When the gas-phase dissociative electron attachment e⁻ + SbH(tBu)2 → Sb(tBu)2⁻ + H is calculated with CCSD(T)//ωB97X-D3(BJ) (remark: not checked against measurements), the thermodynamic energy threshold E_thr at 0 K is 1.61 eV. When the gas-phase ion-pair formation e⁻ + Ni(OH)(dmap) → Ni(OH)⁻ + dmap⁺ (rearranged) + e⁻ (dmap: 1-dimethylamino-2-propoxo) is calculated with PBE0-D3(BJ)//ωB97X-D3(BJ) (remark: not checked against measurements; a ground state's spin is unsure), the thermodynamic energy threshold E_thr at 0 K is 7.70 eV. We ran r²SCAN-D4//ωB97X-D3(BJ) on the gas-phase dissociative electron attachment e⁻ + NbCl4(OSiMe3) → NbCl4 + OSiMe3⁻ (remark: not checked against measurements) and found that its thermodynamic energy threshold E_thr at 0 K is 1.30 eV. We ran CCSD(T)//ωB97X-D3(BJ) on the gas-phase dissociative ionization e⁻ + GaMe3(NCMe) → GaMe2(NCMe) + CH3⁺ + 2 e⁻ (NCMe: acetonitrile) (remark: not checked against measurements) and found that its thermodynamic energy threshold E_thr at 0 K is 13.15 eV.